Within revTPSS, AlB2-type VB2 is found to have a crystal density of 5.22 g/cm^3 and a Fermi-level density of states of 0.40 per eV per atom. As measured, it has a density of 5.1 g/cm³ (hexagonal, X-ray).

Ni2PtGa (P4/mmm) was studied in DFT (PBEsol), where its crystal density equals 12.88 g/cm^3 and its Fermi-level density of states equals 0.86 per eV per atom.

Within optB86b-vdW, Cs4Li3TaAs4 (I-42m) is found to have a crystal density of 4.93 g/cm^3 and a ΔE vs. competing phases of -68 meV per atom.

Within DFT (r2SCAN), orthorhombic Hf2Cu2Ga3 (Cmcm) is found to have a crystal density of 10.34 g/cm^3, a ΔE vs. competing phases of 22 meV per atom, an E_coh per atom of 4.58 eV per atom and a Fermi-level density of states of 0.22 per eV per atom.

Within DFT (r2SCAN), bcc Fe (Im-3m) is found to have a crystal density of 7.88 g/cm^3, a ΔE vs. competing phases of 0 meV per atom, an E_coh per atom of 4.66 eV per atom and a Fermi-level density of states of 0.73 per eV per atom. When it is measured, the density is 7.8 g/cm³ (bcc) and the cohesive energy is 416.3 kJ/mol, or 4.315 eV per atom (enthalpy of atomisation).

Within r2SCAN+U, Ba4La8Zn3SnO20 (P2) is found to have a crystal density of 6.68 g/cm^3 and a ΔE vs. competing phases of 61 meV per atom.

α-LiGaO2 was studied in DFT (r2SCAN), where its crystal density equals 5.13 g/cm^3, its ΔE vs. competing phases equals 38 meV per atom and its E_coh per atom equals 4.70 eV per atom. When LiGaO2 (orthorhombic, class 2mm, Pna21) is measured, the density is 4.19 g/cm³.

Within DFT (r2SCAN), orthorhombic ordered Mg0.5Zn0.5S (Pna21) is found to have a crystal density of 3.02 g/cm^3, a ΔE vs. competing phases of 23 meV per atom and an E_coh per atom of 3.58 eV per atom.

Within r2SCAN+rVV10, triclinic HgBeO2 (P-1) is found to have a crystal density of 7.89 g/cm^3, a ΔE vs. competing phases of 99 meV per atom and an E_coh per atom of 4.22 eV per atom.

Within DFT (r2SCAN), Y3V4O12 (P21) is found to have a crystal density of 5.14 g/cm^3, a ΔE vs. competing phases of 74 meV per atom and an E_coh per atom of 6.57 eV per atom.

Within r2SCAN+rVV10, tetragonal CdSiAs2 (P-4m2) is found to have a crystal density of 5.08 g/cm^3, a ΔE vs. competing phases of 98 meV per atom and an E_coh per atom of 3.16 eV per atom. As measured, CdSiAs2 (chalcopyrite, I-42d) has a density of 5.117 g/cm³ (X-ray).

monoclinic Hf24Ti7OsO64 (Cm) was studied in DFT (r2SCAN), where its crystal density equals 9.21 g/cm^3, its ΔE vs. competing phases equals 46 meV per atom and its E_coh per atom equals 7.48 eV per atom.

hexagonal TaNb2Ga2C2 (P63/mmc) was studied in DFT (r2SCAN), where its crystal density equals 8.77 g/cm^3, its ΔE vs. competing phases equals 22 meV per atom, its E_coh per atom equals 6.50 eV per atom and its Fermi-level density of states equals 0.29 per eV per atom.

ZnFe5O9 (P-1) was studied in r2SCAN+U, where its crystal density equals 5.34 g/cm^3, its ΔE vs. competing phases equals 50 meV per atom and its Fermi-level density of states equals 0.13 per eV per atom.

NdPtSb (F-43m) was studied in DFT (r2SCAN), where its crystal density equals 10.04 g/cm^3 and its ΔE vs. competing phases equals -115 meV per atom.

Within DFT (r2SCAN), W2MoGeSi5 (I4mm) is found to have a crystal density of 9.14 g/cm^3, a ΔE vs. competing phases of 35 meV per atom, an E_coh per atom of 5.70 eV per atom and a Fermi-level density of states of 0.07 per eV per atom.

Within r2SCAN+rVV10, tetragonal Ba4As2Te (I-42d) is found to have a crystal density of 5.34 g/cm^3, a ΔE vs. competing phases of -42 meV per atom and an E_coh per atom of 4.11 eV per atom.

Within DFT (PBEsol), tetragonal MgZr2Cu2 (P4/mbm) is found to have a crystal density of 6.31 g/cm^3, a ΔE vs. competing phases of 23 meV per atom and a Fermi-level density of states of 0.96 per eV per atom.

Within r2SCAN+rVV10, orthorhombic CsAgZrTe2S (Cmcm) is found to have a crystal density of 5.68 g/cm^3, a ΔE vs. competing phases of 122 meV per atom and an E_coh per atom of 4.06 eV per atom.

cubic NbIrZn2 (F-43m) was studied in DFT (r2SCAN), where its crystal density equals 11.65 g/cm^3 and its E_coh per atom equals 4.49 eV per atom.

Within DFT (r2SCAN), rhombohedral NpB2C (R-3m) is found to have a crystal density of 9.88 g/cm^3, a ΔE vs. competing phases of -18 meV per atom, an E_coh per atom of 6.60 eV per atom and a Fermi-level density of states of 0.33 per eV per atom.

Rb2Ge2Se5 (Cm) was studied in r2SCAN+rVV10, where its crystal density equals 3.86 g/cm^3 and its E_coh per atom equals 3.36 eV per atom. In experiments on Rb2Ge2Se5 (phase not stated), the density is 4.04 g/cm³ (calculated from X-ray cell).

monoclinic Co4GeP3 (P21/m) was studied in DFT (r2SCAN), where its crystal density equals 7.17 g/cm^3, its ΔE vs. competing phases equals 2 meV per atom, its E_coh per atom equals 4.56 eV per atom and its Fermi-level density of states equals 0.30 per eV per atom.

Within DFT (PBEsol), monoclinic K2Y2PtTiO8 (P21) is found to have a crystal density of 5.49 g/cm^3 and a ΔE vs. competing phases of 83 meV per atom.

monoclinic Cu16Ta3Nb12WO48 (Cm) was studied in DFT (r2SCAN), where its crystal density equals 5.49 g/cm^3 and its E_coh per atom equals 5.98 eV per atom.

tetragonal CaCoGe (P4/nmm) (no spin) was studied in DFT (r2SCAN), where its crystal density equals 5.09 g/cm^3, its E_coh per atom equals 3.96 eV per atom and its Fermi-level density of states equals 0.613 per eV per atom.

Within r2SCAN+rVV10, triclinic Sr4Mg2WTeO12 (P-1) is found to have a crystal density of 6.11 g/cm^3, a ΔE vs. competing phases of -1 meV per atom and an E_coh per atom of 5.67 eV per atom.

Within DFT (r2SCAN), tetragonal Ti4Re2OsPd (P4/mmm) is found to have a crystal density of 11.96 g/cm^3, a ΔE vs. competing phases of 41 meV per atom, an E_coh per atom of 6.34 eV per atom and a Fermi-level density of states of 0.47 per eV per atom.

LaAgSb2 (P4/nmm) was studied in DFT (r2SCAN), where its crystal density equals 7.56 g/cm^3, its ΔE vs. competing phases equals -60 meV per atom, its E_coh per atom equals 3.82 eV per atom and its Fermi-level density of states equals 0.17 per eV per atom.

orthorhombic K3CuSnSi3 (Pmn21) was studied in DFT (r2SCAN), where its crystal density equals 2.62 g/cm^3, its ΔE vs. competing phases equals 41 meV per atom and its E_coh per atom equals 3.10 eV per atom.

Within DFT (r2SCAN), orthorhombic Sc3FeC4 (Immm) (no spin) is found to have a crystal density of 4.49 g/cm^3, an E_coh per atom of 6.38 eV per atom and a Fermi-level density of states of 0.387 per eV per atom.

Within r2SCAN+U, monoclinic Ni2TiSi2O8 (P21) is found to have a crystal density of 4.17 g/cm^3 and a ΔE vs. competing phases of 68 meV per atom.